Calculated properties

## tin fluoride SnF3 (Fm-3m), Si substituting for Sn (site 2 of 2), 1 in 8
hybrid DFT (HSE06) results
remark: doubtful: it includes the strain energy of another functional's geometry
substitution energy E_sub: 1.32 eV

## WAlO4 (C2/m), Au substituting for W, 1 in 6
DFT-PBEsol results
substitution energy E_sub: 7.23 eV

## Mg-Ga compound Mg5Ga2 (C2/c), Al substituting for Ga, 1 in 8
DFT (r2SCAN) results
substitution energy E_sub: 0.58 eV

## MgPb2Se3 (P-3m1), Bi substituting for Se (next to 6 Pb), 1 in 12
DFT (LDA) results
remark: doubtful: it includes the strain energy of another functional's geometry
substitution energy E_sub: 2.28 eV

## 1T-TiTe2 (P-3m1), Sc substituting for Ti, 1 in 9
r²SCAN+SOC results
remark: doubtful: it includes the strain energy of another functional's geometry
substitution energy E_sub: -1.01 eV

## orthorhombic ZnSiN2 (Pna21), S substituting for N (site 2 of 2), 1 in 16
mBEEF results
remark: doubtful: it includes the strain energy of another functional's geometry
substitution energy E_sub: 4.07 eV

## P2S3 (Pmn21), As substituting for P, 1 in 16
r²SCAN+D3(BJ) results
remark: doubtful: the cell isn't fully relaxed
substitution energy E_sub: 0.05 eV

## D022 NbAl3 (I4/mmm), Ni substituting for Al (site 1 of 2), 1 in 27
SCAN+rVV10 results
remark: doubtful: it includes the strain energy of another functional's geometry
substitution energy E_sub: 1.19 eV

## Ba3SrMg8 (P3m1), La substituting for Ba (next to 3 Ba, 12 Mg and 1 Sr), 1 in 9
PET-MAD-S 1.6 (machine-learned potential) results
substitution energy E_sub: 0.03 eV

## indium gallium aluminum antimonide In2GaAlSb4 (P-4m2), Cd substituting for In (site 2 of 3), 1 in 8
TM results
remark: doubtful: it includes the strain energy of another functional's geometry
substitution energy E_sub: 0.57 eV

## titanium vanadium silicide Ti2VSi2 (P4/mbm), Ge substituting for Si, 1 in 12
BLYP results
remark: doubtful: it includes the strain energy of another functional's geometry
substitution energy E_sub: 0.38 eV

## Ti2Mo2S7Te (P3m1), Zr substituting for Ti (3-fold site), 1 in 8
OFR2 results
remark: doubtful: it includes the strain energy of another functional's geometry
substitution energy E_sub: -0.07 eV